First-principles data

## NiRh$_{3}$Zr$_{8}$ (P422, no. 89)
r2SCAN meta-GGA results
ΔE$_{f}$: -0.53 eV per atom

## CuNiSn4 (P4/mmm)
DFT (PBEsol) results
ΔE$_{f}$: -0.12 eV per atom

## InCl (Cmcm, no. 63)
DFT-LDA results
remark: doubtful: it includes the strain energy of another functional's geometry
ΔE$_{f}$: -0.89 eV per atom
experimental value: InCl (cubic, P213): formation enthalpy = -186.2 kJ/mol (298 K)

## ordered PbSe$_{0.2}$Te$_{0.8}$ (R3m, no. 160)
DFT (PBEsol) results
ΔE$_{f}$: -0.18 eV per atom